## beta-lanthanum, (110)-oriented surface, 10.9 Å thick layer
GGA-PBEsol results
work function: 2.89 eV
experiment: La (α, hexagonal, P63/mmc): work function = 3.5 eV